Computed values

Q: What does DFT-PBEsol give for Ti$_2$TaC$_2$N in P$\bar{3}$m1 (with the lattice vectors of Hf$_2$TaC$_2$N)?
A: The mean distance to the nearest neighbour is 2.246 Å and the mean distance from the Ti site to its 6 nearest neighbours is 2.247 Å.

Q: What does DFT-PBEsol give for LiTiSe2 in P-3m1 (on the lattice of LiTiS2)?
A: The mean distance to the nearest neighbour is 2.480 Å and the mean distance from the Se site to its 6 nearest neighbours is 2.487 Å.

Q: What does DFT-PBEsol give for Mo$_3$Al$_5$ in P4/mmm (with the lattice vectors of Nb$_3$Al$_5$)?
A: The mean distance to the nearest neighbour is 2.782 Å and the mean distance from the Mo site to its 12 nearest neighbours is 2.829 Å.

Task: estimate the DFT-PBEsol result for Ag2CuIn in I-4m2 (on the lattice of Ag2CuAl).
Answer: mean distance to the nearest neighbour 2.705 Å and mean distance from the In site to its 12 nearest neighbours 2.758 Å

Q: What does DFT-PBEsol give for TiTaC$_2$ in P4/mmm (with the lattice vectors of ZrTaC$_2$)?
A: The mean distance to the nearest neighbour is 2.263 Å and the mean distance from the Ti site to its 6 nearest neighbours is 2.272 Å.

Task: estimate the DFT (r2SCAN) result for Sc$_3$AlC in Pm$\bar{3}$m (with the lattice vectors of Ti$_3$AlC).
Answer: mean distance to the nearest neighbour 2.256 Å and mean distance from the Sc site to its 2 nearest neighbours 2.084 Å

Q: What does DFT-PBEsol give for ThCr2Si2-type BaCu$_2$S$_2$ (+3% biaxial strain in (001), no Poisson relaxation)?
A: The mean distance to the nearest neighbour is 2.573 Å, the shortest distance from Ba to its first shell of neighbours is 3.300 Å and the longest distance from Ba to its first shell of neighbours is 3.300 Å.

Q: What does DFT-PBEsol give for TiMoC in I$\bar{4}$m2 (with the lattice vectors of VMoC)?
A: The mean distance to the nearest neighbour is 1.996 Å and the mean distance from the Ti site to its 3 nearest neighbours is 2.064 Å.